DFT results

At the DFT (LDA) level, rhombohedral Ti$_3$Mo$_3$Ir$_2$ (#155) shows a density of 11.52 g cm⁻³ and a density of states at the Fermi level of 0.70 per eV per atom.
According to r²SCAN+rVV10, MgSc2Te4 (R-3m) has a magnetic moment of 0.00 μB per atom.
At the DFT-HSE06 level, rhombohedral ordered Mg$_{0.4}$Zn$_{0.6}$Se (#160) shows a calculated bandgap energy of 2.64 eV.
According to r²SCANh, orthorhombic ordered Na$_{0.25}$Li$_{0.75}$H (#65) has a calculated smallest direct gap of 4.79 eV and a density of 1.04 g cm⁻³.